Calculated properties

Formula & Space group & Case & Functional & Shortest Ge-Ge distance (among the unstrained crystal's neighbours, at the highest stress) [Å] & Longest Ge-Ge distance (among the unstrained crystal's neighbours, at the highest stress) [Å] \\
\hline
Ge (germanium) & Fd-3m & constant hydrostatic P = −2 GPa, tension ∥ [100], other σ_ij relaxed, σ and ε referenced to the state under P alone & r2SCAN & 2.68 & 2.68 \\